{"formula": "Nb4Ti4Pb3Ba4O24", "sg": "P-43m", "case": "gap: HSE06, wavelength: 248, period: 100, width: 27, height: 150", "xc": "r2SCAN, with independent particles", "refractive index n of the film at 248 nm": 2.82, "248 nm k value of the film": 1.52}